Simulation summary

Q: What does HSE06 ΔSCF on r²SCAN+rVV10 geometries give for a surface Cl atom (bonded to Al of the adsorbate; 0.6 Å above the adsorbate-free surface's top heavy atom) beside reacted AlMe2Cl (split into CH3AlCl2 (with Cl from the slab, on Cl) and CH3 (on Si)) on (101) face of alpha-cristobalite (SiO2) bearing 4.9 chlorine atoms per square nanometer (surface coverage 0.61 nm⁻²) (remark: its lab check passed, but had no case like this; other products may be lower)?
A: The core-level Cl 2p3/2 binding energy (from the vacuum level of the adsorbate-free surface, calibrated to one measured line) is 204.58 eV.

Q: What does HSE06 give for Au_i in anatase titanium(IV) oxide (I41/amd) (at the energy minimum of the migration path) (remark: not checked against measurements)?
A: The relaxation volume (charge +3, Fermi level at the valence band top) is 14.7 Å³ and the relaxation volume (charge +3, Fermi level at the conduction band bottom) is 14.1 Å³.

Q: What does RPBE//rev-vdW-DF2 give for the reaction Ir(acac)(CO)2* → Ir(acac)(CO)* + CO* on Ir(211) precovered with 2.2 B per nm² (1.82 nm² cell, acac: acetylacetonate) (remark: it binds differently on the clean surface)?
A: The energy of the transition state less that on the clean surface, both relative to the gas is 0.58 eV.

Task: estimate the ωB97X-D3(BJ) result for gaseous Nb(SiHCl2)Br4.
Answer: dipole moment 0.84 D